Task: estimate the r2SCAN meta-GGA result for S on O's site next to interstitial O in α-quartz SiO2 in P3221 (charge 0, atom: S with 1 O at 1.69 Å and 1 Si at 2.07 Å, part of the defect).
Answer: ground-state q_Bader(S) -0.18 e